| crystal | symmetry | system | functional | remark | result |
|---|---|---|---|---|---|
| BeHg2Te2Se | Cm | - | r2SCAN meta-GGA | - | formation energy -0.23 eV/atom |
| LiSb3O4Br2 | Amm2 | +1% biaxial strain in the (100) plane | MS1 | - | calculated smallest direct gap 2.678 eV |
| YMn3Al3GaO12 | R-3 | spins up-up-down | HISS | - | calculated band gap 5.41 eV |
| CaRuO4 | I41/amd, no. 141 | (001) plane strained biaxially by -3% | DFT (PBEsol) | doubtful | mean electron effective mass 3.17 m_e |
| CdPbSeTe | P4/nmm | - | r2SCAN meta-GGA | - | volume 29.6 Å³/atom |
| Pb4SnS5 | R-3m, no. 166 | [11-20], [1-100] shear strain component = +4.5% | DFT (PBEsol) | - | energy relative to the unstrained cell 5.653 meV/atom; shear stress 1.586 GPa |
| CdSnSTe | P1 | - | PET-OMat-S (machine-learned potential) | - | transverse speed of sound in a polycrystal 1.180 km/s; elastic Debye temperature 129.6 K |
| LaSeI | Pnma, no. 62 | - | DFT (PBEsol) | - | calculated smallest direct gap 2.708 eV |
| HfSnPtSe6 | R3, no. 146 | under 3 GPa | HSE06+D3 | - | calculated smallest direct gap 1.693 eV |
| KAlSnPbO6 | R3, no. 146 | - | mBEEF | - | calculated smallest direct gap 0.707 eV |
| CoPt4Fe3 | I4/mmm, no. 139 | - | PET-OMat-S (machine-learned potential) | not the ground state | shear modulus (Hill average) 90.35 GPa; Young's modulus (Hill average) 230.6 GPa; highest zone-centre vibration of the computed cell 250.6 cm⁻¹; Poisson's ratio (Hill average) 0.276; longitudinal speed of sound in a polycrystal 4.401 km/s; transverse speed of sound in a polycrystal 2.447 km/s |
| FePt3Cd2 | P4/mmm, no. 123 | - | DFT (PBEsol) | - | elastic constant C13 157.3 GPa; elastic constant C33 244.8 GPa; elastic constant C44 77.78 GPa; largest spin moment on one atom 3.050 μB; Poisson's ratio (Hill average) 0.344; longitudinal speed of sound in a polycrystal 4.164 km/s |